First-principles data

We ran r2SCAN+D3(BJ) on a sheet of tin titanium niobium sulfide (SnTiNb₂S₈) (Cm, no. 8) (number of layers: 2) and found that its WF is 5.93 eV.

We ran r2SCAN+rVV10 on a sulfur dopant on a fluorine site in a sheet of Ac1 Br1 F1 I1 (1-in-9 replacement) (remark: doubtful) and found that its ionisation energy is 6.73 eV.